Calculated properties

LDA run on Mg2CdHg2S2Te3 (Cm) finished: computed direct band gap = 0.351 eV
HSE06 run on (11-20) Al2PSb surface (R3m), d_slab = 10.3 Å finished: computed direct band gap = 1.411 eV